Task: estimate the r²SCAN+rVV10 result for layered hexagonal ZnO with Ga donors on 4.17% of the cation sublattice and compensating metal-site vacancies on 2.08% of it, flat layers imposed (zero pressure, one Zn45Ga2O48 SQS).
Answer: effective coordination number of Zn 4.4, mean Zn bond length 2.020 Å, effective coordination number of Ga 4.5, mean Ga bond length 1.919 Å, effective coordination number of O 4.3 and mean O bond length 2.015 Å